Calculated properties

Compound  Symmetry  System  Method  ion-clamped dielectric constant passed to AMSET
monoclinic Cu2CdSiTeS3  #8  -  perturbation theory (r2SCAN)  7.7
monoclinic Na3SbO4  #13  -  perturbation theory (r2SCAN)  3.0
orthorhombic BaSrMgP2  #36  -  perturbation theory (r2SCAN)  7.4
orthorhombic TaI2Br2  #71  -  perturbation theory (r2SCAN)  5.6
tetragonal BeZnSi2P4  #121  temperature: 600, bands: hse06, carriers: electrons, doping: 19  perturbation theory (r2SCAN)  9.1
chalcopyrite CuGaTe2  -  -  perturbation theory (r2SCAN)  11.5
tetragonal ordered ZnTe0.8S0.2  #82  temperature: 600, bands: hse06, carriers: electrons, doping: 19  perturbation theory (r2SCAN)  7.5
beta-GaS  P63/mmc  -  perturbation theory (r2SCAN)  5.9
Li2Sn2Se3  R-3m  temperature: 600, bands: hse06, carriers: electrons, doping: 19  perturbation theory (r2SCAN)  12.0
monoclinic InGaSnO5  #10  -  perturbation theory (r2SCAN)  3.8
monoclinic Cd3Te2S  #9  temperature: 600, bands: hse06, carriers: electrons, doping: 19  perturbation theory (r2SCAN)  7.0
monoclinic Sr2Ti3O8  #12  -  perturbation theory (r2SCAN+U)  4.3
tetragonal TlInSe2  -  -  perturbation theory (r2SCAN)  8.4
pseudobrookite Sc2TiO5  -  temperature: 900, bands: hse06, carriers: holes, doping: 19  perturbation theory (r2SCAN+U)  4.4
orthorhombic ordered SnSe0.5S0.5  #31  temperature: 600, bands: hse06, carriers: holes, doping: 19  perturbation theory (r2SCAN)  13.8
rhombohedral LiGe3SbTe5  #160  -  perturbation theory (r2SCAN)  29.9
monoclinic ordered AgTe0.5S1.5  #9  -  perturbation theory (r2SCAN)  9.0
rhombohedral ZnAlSbTe  #160  -  perturbation theory (r2SCAN)  9.0
hexagonal NaBeAs  #194  -  perturbation theory (r2SCAN)  7.1
rhombohedral RhTe6Cl3  #167  -  perturbation theory (r2SCAN)  9.1
trigonal Li2SrSiO4  #152  -  perturbation theory (r2SCAN)  2.8
rhombohedral InSb3Se6  #160  -  perturbation theory (r2SCAN)  18.2
tetragonal HgBeS2  #122  -  perturbation theory (r2SCAN)  6.7
tetragonal AgGaGeS4  #82  -  perturbation theory (r2SCAN)  5.7